Simulation summary

| Compound | Symmetry | Functional | Result |
|---|---|---|---|
| CeLi₂Rb₂O₄ | C2/m | r2SCAN | conduction-band effective mass 29.00 m_e |
| Tl₂RbCsF₄ | P2/m | r2SCAN | calculated Eg 3.72 eV |
| Zn₅Rh₆Si | Immm | r2SCAN | number of electrons in occupied 4d states per Rh atom 8.7; DOS-weighted average of E − EF over occupied Rh 4d states -2.30 eV; number of electrons in occupied 3d states per Zn atom 10; DOS-weighted average of E − EF over occupied Zn 3d states -6.92 eV; number of electrons in occupied 3p states per Si atom 2.8; DOS-weighted average of E − EF over occupied Si 3p states -4.50 eV |
| Cs2GeSiTe4 | Fddd | r2SCAN+rVV10 | average volume per atom 41.5 A^3/atom |
| Zr₃Y₂Si₄ | P2₁/c | r2SCAN | unscreened free-carrier plasma energy ħω_p 2.17 eV; minimum Drude plasma frequency over polarization directions 2.10 eV; first (lowest) plasmon energy 16.44 eV; αs (opaque sample) 51 %; fraction of daylight transmitted by a 10-nm-thick film 30 %; spectral width of the hyperbolic regime 0.00 eV |
| Pt₅Sc₆ | Immm | r2SCAN | NN Sc–Pt separation 2.80 Å |
| CuBr2·4H2O | P21/c | r2SCAN+rVV10 shifted to the HSE06 gap | direct absorption edge (α = 1 μm⁻¹) 2.90 eV; calculated blueshift of the absorption onset from the bandgap 0.03 eV; direct absorption edge (α = 10 μm⁻¹) 2.96 eV; absorption coefficient at 589 nm from direct transitions 0.00 per μm; ideal solar cell efficiency for a 0.5 μm thick absorber with direct absorption only 5.8 % |
| SrAl2Cm2O7 | I4/mmm | r2SCAN | mean Bader effective charge QB of Sr 1.61 e; mean Bader effective charge QB of Al 2.59 e; mean net Bader charge per curium atom 2.07 e; mean Bader effective charge QB of O -1.56 e |
| Ag₄NaF₇ | P1 | r2SCAN | conduction-band effective mass 14.00 m_e |
| Al₃PtHf₃Ge₂ | P-62m | r2SCAN | small-sphere absorption in water over the 400–700 nm range 11 μm²/μm³; small-sphere absorption in water over the 700–1350 nm range 4.7 μm²/μm³ |
| BiAgRbCs | Ama2 | r2SCAN+rVV10 shifted to the HSE06 gap | refractive index n (λ → ∞) 2.75; clamped-ion dielectric permittivity ε(∞) 7.55; refractive index n (λ = 589 nm) 4.11; static electronic birefringence 0.479; refractive-index anisotropy at 589 nm 1.159; direct absorption edge (α = 1 μm⁻¹) 1.87 eV |
| C₂₄H₂₀BRb (RbBPh4) | I-42m | r2SCAN+rVV10 | incompressibility 10 GPa |